DFT results

Experiment gives CaWO4 (I41/a) a linear thermal expansion coefficient of 14.1 10⁻⁶/K (scheelite, polycrystal, 298 to 1123 K, dilatometry) and a Grüneisen parameter of 1.248 (tetragonal, 293 K, Hill average of measured adiabatic single-crystal elastic constants). When tetragonal calcium tungsten oxide is calculated with r2SCAN+U, quasi-harmonic to first order, the mean linear thermal expansion at 300 K by r2SCAN+U is 11.9 10⁻⁶/K, the mean linear thermal expansion from 300 to 1000 K by r2SCAN+U is 13.2 10⁻⁶/K, the mean Grüneisen parameter at 300 K by r2SCAN+U is 1.22 and the thermal pressure coefficient at 300 K by r2SCAN+U is 2.91 MPa/K.